Calculated properties

## 4H-silicon carbide [P6_3mc, #186], hafnium incorporated on the carbon sublattice, polytype 4H, h site, charge q = +2, relaxed off-site into a configuration resembling Hf_i–V_C, free-carrier scattering omitted, defect density 1e20/cm³, directional average
r²SCAN + T-matrix and Boltzmann transport results
remark: this method missed its lab check on dopants that give free carriers; the defect's scattering is probably a little low
LTC at 300 K with the defect modelled solely by changes in interatomic force constants: 177 W/(m K)

## beta-silicon nitride, gold incorporated on the silicon sublattice, q = -3, Au relaxed off-site, no electron–phonon scattering, defect density 1e20 cm⁻³, isotropic average
r²SCAN + T-matrix and Boltzmann transport results
remark: this method missed its lab check on dopants that give free carriers; the defect's scattering is probably a little low; this method makes the pure crystal's conductivity far too high
lattice thermal conductivity at 300 K with a boundary scattering length of 20 nm: 14.1 W/(m K)
lattice thermal conductivity at 300 K with a boundary scattering length of 100 nm: 21.9 W/(m K)
lattice thermal conductivity at 300 K with a boundary scattering length of 1000 nm: 27.8 W/(m K)